We ran an optimally tuned hybrid (PBE-based) on Sc3Ga5O12 (scandium gallium oxide) (P21) and found that its tuned short-range exact-exchange mixing parameter is 27.1 % and its Wannier spread Ω of the orbital used for tuning is 1.04 Å². When Ti2Pd3Pt3 (P63/mmc) is calculated with r2SCAN, from the Fermi surface, the mean plasma energy ħω_p is 2.54 eV.